Task: estimate the DFT-r2SCAN result for Al5Au2Sr [Immm].
Answer: plasma frequency 4.89 eV, rms electron group velocity at EF 8.23 ×10⁵ m/s, ρλ 18.1 ×10⁻¹⁶ Ω m², lowest plasma frequency ωp 4.38 eV, ωp,max 5.66 eV and resistivity–mean free path product along the best axis 13.9 ×10⁻¹⁶ Ω m²